compound; symmetry; theory; result
Pb2NiWO6 (lead nickel tungstate); Fm-3m; r2SCAN+U; size of the spin moment per nickel atom with spin-orbit interaction included 1.72 μ_B
Ba14Sn3As12; R3; r2SCAN+rVV10; "in-plane electron effective mass m*ab 4.9 m_e; me*[001] 4.6 m_e"